Calculated properties

the reaction Ni(iPr-dad)* → Ni* + iPr-dad* on Ni/Si-terminated NiSi(111) (iPr-dad: 1,4-diisopropyl-1,4-diazabutadiene) was studied in rev-vdW-DF2 (remark: the barrier may be too low, as DFT didn't follow the whole path; the barrier may be far too high, as the path may not begin at the reactant's lowest pose), where its Ni-N bond length in the transition state (breaking bond) equals 2.73 Å, its modulus of the imaginary harmonic frequency of the transition structure on a rigid slab equals 24 cm^-1, its net Bader charge of the adsorbate at the transition state equals -1.42 e and its ZPVE correction to the forward barrier height equals -0.04 eV. Ni(CH3N(CH3)CH2CHN(CH3)CH3)* → Ni* + CH3N(CH3)CH2CHN(CH3)CH3* on the Si-terminated NiSi2(111) surface was studied in rev-vdW-DF2 (remark: an earlier saddle may be higher), where its Ni-N bond length in the transition state (breaking bond) equals 3.14 Å, its modulus of the imaginary harmonic frequency of the transition structure on a rigid slab equals 87 cm^-1, its net Bader charge of the adsorbate at the transition state equals -0.96 e and its ZPVE correction to the forward barrier height equals -0.05 eV.